1. hydroxylated monoclinic ZrO2(-111), with 2.3 terminal OH, 2.3 bridging OH and 2.3 H2O per nm², reaction O-H* + AlCl3 → O-AlCl2* + HCl (first ligand exchange), 1.33 nm² cell: rev-vdW-DF2//r2SCAN+rVV10 (remark: r2SCAN+rVV10 missed its lab check on barriers; a higher saddle may lie on the way; other bonds change too) activation energy Ea measured from the adsorbed state 1.03 eV, transition-state energy relative to the separated reactants -2.01 eV, reverse barrier from the adsorbed products 0.41 eV, overall barrier height including desorption, max(Ej − Ei) over all states i and later states j 1.25 eV
2. otherwise unpassivated InN(10-10) surface, reaction In(CH3)2* → InCH3* + CH3* (decomposition of an adsorbed fragment; the group's CH3 moves to a surface In atom that is three or more bonds from its site, and its In atom bonds to a surface N atom that is two bonds from its site) at two bonded surface atoms (In-H and N-In(CH3)2), in-plane supercell area 1.61 nm²: rev-vdW-DF2//r2SCAN+rVV10 (remark: r2SCAN+rVV10 missed its lab check on barriers; the surface rearranged as it relaxed) forward barrier from the beginning of the reaction path 0.23 eV, barrier for the reverse reaction 0.43 eV
3. clean (110) surface of AlAs, reaction PH2C(CH3)3(g) → PHC(CH3)3* + H* (dissociative adsorption; PHC(CH3)3 goes to the Al atom and H to the As atom) at two bonded surface atoms (bare Al and bare As), A_cell = 1.36 nm²: r2SCAN+rVV10 (remark: this method missed its lab check on barriers) activation energy Ea measured from the adsorbed state 1.48 eV, transition-state energy relative to the separated reactants 0.06 eV, activation energy of the backward reaction 0.60 eV
4. β-Si3N4(0001) bearing 6.0 NH2 groups and 6.0 NH groups per nm², reaction N-H* + Co(iPr-amd)2 → N-Co(iPr-amd)* + HiPr-amd (first ligand exchange; iPr-amd = N,N'-diisopropylacetamidinato), in-plane supercell area 1.50 nm²: ωB97M-V//r2SCAN+rVV10 (remark: r2SCAN+rVV10 missed its lab check on barriers; a higher saddle may lie on the way) Ea from the adsorbed state 0.51 eV, reverse barrier from the adsorbed products 0.22 eV, energetic span δE, max(Ej − Ei) with state j after state i, desorption included 1.42 eV
5. fully dehydroxylated α-quartz SiO2(0001) surface terminated by siloxane bridges, reaction NH3 → NH2* + H* (dissociative adsorption), A_cell = 1.44 nm²: rev-vdW-DF2//r2SCAN+rVV10 (remark: r2SCAN+rVV10 missed its lab check on barriers; another bond may react more easily; may be largely strain; the saddle may be that of another motion) Ea (largest rise from a local minimum to a saddle point) 2.22 eV, transition-state energy relative to the separated reactants 2.01 eV, reverse-direction barrier height, max rise from a minimum to a saddle 0.39 eV, overall Ea (max. rise from any state to a later state) 2.22 eV
6. clean InP(110), etch step *InF + F2(g) → *InF-F + F (on 1 P), where F is shared with In (F2 splitting its F-F bond; once the site has reacted with 1 F2), 1.47 nm² slab cell: r2SCAN+rVV10 (remark: not checked against measurements; a barrierless path may exist; a higher saddle may lie on the way; a lower path may exist; the saddle covers only a later part of the step) barrier height measured from the initial state of the reaction path 0.11 eV, transition-state energy relative to the separated reactants -5.90 eV
7. AlN(10-10), with one NH2 on each top Al and one H on each top N, reaction N-H* + AlH3(NEtMe2) → N-AlH2(NEtMe2)* + H2 (first ligand exchange), 0.93 nm² cell: r2SCAN+rVV10 (remark: this method missed its lab check on barriers; a higher saddle may lie on the way) activation energy Ea measured from the adsorbed state 0.82 eV, transition-state energy relative to the separated reactants -0.19 eV, reverse barrier from the adsorbed products 0.88 eV
8. otherwise H-saturated Si(110), reaction I* + H* → HI(g) (recombinative desorption) at two top atoms that face each other across a trough (Si-I and Si-H), in-plane supercell area 1.25 nm²: rev-vdW-DF2//r2SCAN+rVV10 (remark: r2SCAN+rVV10 missed its lab check on barriers; no saddle was found) ΔE‡ 3.11 eV
9. bare monoclinic WO3(001), reaction H2S → SH* + H* (dissociative adsorption), in-plane supercell area 1.08 nm²: HSE06-D3(BJ)//r2SCAN+rVV10 (remark: r2SCAN+rVV10 missed its lab check on barriers) Ea from the adsorbed state 1.10 eV, transition-state energy relative to the separated reactants 0.20 eV, barrier for the reverse reaction 0.01 eV, effective energy barrier (largest climb from any state to any later state on the path) 1.10 eV
10. clean TaC(100), etch step HF(g) → F (on 1 Ta) + H (on 1 C) (HF breaking its H-F bond), 1.29 nm² slab cell: RPBE//r2SCAN+rVV10 (remark: not checked against measurements) Ea from the adsorbed state 0.09 eV, transition-state energy relative to the separated reactants -0.02 eV, reverse activation barrier, Ea,rev 0.83 eV
11. otherwise unpassivated InSb(110) surface, reaction H2(g) + CH3* → H* + CH4(g) (exchange with a surface group; the molecule's H atom bonds to the surface group's C atom, and the rest of the molecule stays on the surface) at a surface In atom, co-adsorbed H on an adjacent Sb, slab supercell with 1.80 nm² surface area per side: rev-vdW-DF2//r2SCAN+rVV10 (remark: not checked against measurements) Ea from the adsorbed state 1.32 eV, transition-state energy relative to the separated reactants 1.26 eV, reverse barrier from the adsorbed products 1.56 eV, energetic span δE, max(Ej − Ei) with state j after state i, desorption included 1.32 eV
12. clean Si0.75Ge0.25(001)-(2×1), coherently strained to the Si lattice constant (−1.0%), reaction Sn (adatom) + Si (top layer) → Sn (top layer) + Si (adatom) (an adatom's exchange into the top layer), in-plane supercell area 2.36 nm²: HSE06-D3(BJ)//r2SCAN+rVV10 (remark: not checked against measurements; a spin crossing wasn't calculated; its electronic state is in doubt; one random arrangement of the alloy) ΔE‡ 1.54 eV, barrier for the reverse reaction 1.28 eV
13. bare Ge(001)-2×1 surface, reaction P(SiH3)3(g) → P(SiH3)2* + SiH3* (dissociative adsorption; the two halves go to facing atoms of two dimer rows) at whichever two nearby dimer atoms give the lowest path (bare Ge and bare Ge), in-plane supercell area 2.56 nm²: RPBE//r2SCAN+rVV10 (remark: r2SCAN+rVV10 missed its lab check on barriers) Ea from the adsorbed state 0.30 eV, transition-state energy relative to the separated reactants 0.16 eV, barrier for the reverse reaction 0.51 eV
14. H-terminated Si0.5Ge0.5(100)-(2×1) with one H per dimer atom, etch step (*Ge)(*Si)(*SiH)GeH + H2O(g) → (*Si)(*SiH)GeH(OH) + *GeH (H2O breaking the Ge-Ge back bond), bond cleavage at the Ge initially bound to H (1.54 Å), Si (2.40 Å), Si (2.46 Å) and Ge (2.44 Å), the broken bond being 2.44 Å long, 1.22 nm² cell: rev-vdW-DF2//r2SCAN+rVV10 (remark: r2SCAN+rVV10 missed its lab check on barriers; one random arrangement of the alloy) Ea (from the adsorbed state) 1.69 eV, transition-state energy relative to the separated reactants 1.47 eV, reverse activation barrier 0.62 eV, overall reaction barrier, taken as the greatest climb from any state to one after it 1.69 eV
15. Hf2Si2O5N2 glass, reaction Si-N + HCl → Si-Cl + H-N of one molecule with one Si-N bond, single site selected for low ETS, d(Si–N) = 1.7 Å, attacked Si bonded to 3 O + 1 N, leaving N to 2 Si + 2 Hf at θ = 88°, 121°, 142° from this bond: rev-vdW-DF2 on r2SCAN+rVV10 geometries (remark: barely checked against measurements; a learned potential made the glass; probably about 0.2 eV too low, to judge by coupled cluster on molecules; the search is unsure in glasses with a metal; the highest of 2 saddles; includes the molecule's move from another atom, where it may react more easily; the attacked bond doesn't fully break) activation energy Ea from the lowest-energy pre-reaction state at the bond 0.52 eV
16. a-Si:H with 10 at.% H (H12Si108 model), reaction Si-H + NH3 → Si-NH2 + H2 of one molecule with one Si-H bond, mean from a sample of 3 typical bonds: r2SCAN on r2SCAN+rVV10 geometries (remark: barely checked against measurements; a learned potential made the glass; probably about 0.2 eV too low, to judge by coupled cluster on molecules; counts from a state in which the molecule or bond has already parted; at some sites the molecule is no longer intact at the start; at some sites it includes the molecule's move from another atom, where it may react more easily) activation energy Ea from the lowest-energy pre-reaction state at the bond 0.81 eV